First-principles data

harmonic transition-state theory on rev-vdW-DF2 gives the reaction RuO(hfac)* → Ru(hfac)* + O* on Ru(0001) (hfac: hexafluoroacetylacetonate) (remark: this method missed its lab check on barriers) a log10 of the rate constant of the forward reaction in s⁻¹ at 200 °C of 7.8, a log10 of the rate constant of the forward reaction in s⁻¹ at 300 °C of 8.7, a log10 of the rate constant of the forward reaction in s⁻¹ at 400 °C of 9.3 and a log10 k_b (s⁻¹ per site, unit coverages) at 300 °C of 6.9.
harmonic transition-state theory on optB88-vdW//rev-vdW-DF2 predicts that CH2NH2(ads) → CH2NH(ads) + H(ads) on the Rh(111) surface (remark: the same calculation in rev-vdW-DF2 missed its lab check on barriers) has a log10 of the rate constant of the forward reaction in s⁻¹ at 200 °C of 0.4, a log10 of the rate constant of the forward reaction in s⁻¹ at 300 °C of 2.6, a log10 of the rate constant of the forward reaction in s⁻¹ at 400 °C of 4.1 and a log10 k_b (s⁻¹ per site, unit coverages) at 300 °C of 2.6.
harmonic transition-state theory on RPBE//rev-vdW-DF2 predicts that CH2NH(ads) → CHNH(ads) + H(ads) on the Mo(321) surface has a log10 of the rate constant of the forward reaction in s⁻¹ at 200 °C of 9.3, a log10 of the rate constant of the forward reaction in s⁻¹ at 300 °C of 10.0, a log10 of the rate constant of the forward reaction in s⁻¹ at 400 °C of 10.5, a log10 k_b (s⁻¹ per site, unit coverages) at 300 °C of 5.2 and a log10 of the reaction probability per gas-surface collision at 300 °C of 0.0.